## orthorhombic CoNiAl₃ (Imm2)
DFT (PBEsol) results
DOS near E_F (about ±0.2 eV): 0.603 states/eV per atom

## monoclinic Ti₅ZnGa₂ (C2/m), point defect Hg_Zn, 1 in 4
DFT-LDA results
remark: doubtful: it includes the strain energy of another functional's geometry
substitutional energy: -0.1 eV

## monoclinic CsKCd₂P₂ (C2/m)
PET-OMat-S (machine-learned potential) results
cell volume per atom: 31 Å3/atom

## Y8C3N (R-3m)
r2SCAN meta-GGA results
DOS near E_F (about ±0.4 eV): 0.690 states/eV per atom

## Cs2CuAuCl6 (I4/mmm), (100) surface, 3.6 Å film
HSE06 hybrid DFT results
conduction band minimum below the vacuum level: 4.6 eV

## tetragonal AgSn₅Sb₄ (I4/mmm)
PET-MAD-S 1.6 (machine-learned potential) results
formation energy from the elements: 0.1 eV atom⁻¹

## Si4Ge3Sn (Cmm2), B substituting for Si (next to 1 Ge, 2 Si and 1 Sn), 1 in 16
BEEF-vdW results
remark: doubtful: it includes the strain energy of another functional's geometry
substitutional energy: 0.7 eV

## tetragonal ScZr₁₂Al₃ (P4/mmm), point defect V_Al⁰ (site 2 of 2), 32-atom cell, from the pure elements
PET-OMat-S (machine-learned potential) results
defect formation enthalpy ΔH_f: 3.2 eV

## tetragonal Hf₃Zn₂ (P4/mmm), (101) surface plane, 6.3 Å film
optPBE-vdW results
DOS near E_F (about ±0.2 eV): 1.117 states/eV per atom

## TaNb₂, film, in (001) orientation,, about 10 Å thick
DFT (PBEsol) results
DOS near E_F (about ±0.2 eV): 1.048 states/eV per atom

## tetragonal La₂Ni₃IrSn₄ (P4̄m2), point defect V_Sn⁰ (site 1 of 3), 30-atom cell
rev-vdW-DF2 results
DOS near E_F (about ±0.4 eV): 0.747 states/eV per atom

## monoclinic SnGe₅ (P2₁), point defect Hᵢ⁰, 24-atom cell, Sn-rich
DFT (PBEsol) results
defect formation enthalpy ΔH_f: 0.7 eV

## tetragonal Zr₂TiZn₃ (P4/mmm), (101) surface plane, 6.1 Å film
HISS results
work function φ: 3.7 eV

## hexagonal YbHg₂ (P6/mmm), point defect Sc_Yb, 1 in 12
DFT (PBEsol) results
remark: doubtful: the average over energy may be far from the value at the Fermi level itself, and can even change the other way
DOS near E_F (about ±0.4 eV): 3.619 states/eV per atom

## trigonal BaPtTeO₆ (P312), (112̄0) surface plane, 5.3 Å film
optPBE-vdW results
remark: doubtful: the gap is so narrow that the bands may be crossed or inverted
calculated bandgap energy: 0.1 eV

## orthorhombic ScHfGe₄ (Amm2), (010) surface plane, 7.6 Å film
r2SCAN+SOC results
work function φ: 4.5 eV

## Ca2BiAs (P4/mmm), (110) surface, 7.5 Å film
HSEsol results
remark: doubtful: it includes the strain energy of another functional's geometry
surface energy γ: 0.5 J m-2

## tetragonal ScRhGaAl₄ (P4/mmm), point defect Cd_Al, 1 in 16
r2SCAN meta-GGA results
substitutional energy: 0.8 eV

## Ni3GeSe4 (I-42m)
DFT (PBEsol) results
second-order elastic constant C33: 106.2 GPa
second-order elastic constant C44: 25.09 GPa
Poisson's ratio (Voigt–Reuss–Hill average): 0.399
polycrystalline P-wave velocity: 4.279 km/s
transverse acoustic velocity v_T in polycrystalline form: 1.757 km/s
θ_D from the mean sound velocity: 220.4 K

## trigonal Nb₃Mn₈Si (P3m1), point defect V_Nb⁰ (next to 12 Mn, 3 Nb and 1 Si), 36-atom cell, from the pure elements
r2SCAN meta-GGA results
remark: doubtful
defect formation enthalpy ΔH_f: 3.7 eV

## tetragonal Ga₄PBi₂Sb (P4̄2m)
DFT-LDA results
cell volume per atom: 27 Å3/atom

## monoclinic Al₆AsSb₅ (Cm)
DFT-LDA results
calculated largest gap near E_F: 0.791 eV
calculated gap between the highest occupied and lowest unoccupied levels: 0.791 eV

## tetragonal BaScSn (P4/nmm), (100) surface plane, 9.9 Å film
DFT (PBEsol) results
surface energy γ: 0.8 J m-2

## NbWMo (C2/m), (100) surface, 7.8 Å film
PET-MAD-S 1.6 (machine-learned potential) results
surface energy γ: 3.2 J m-2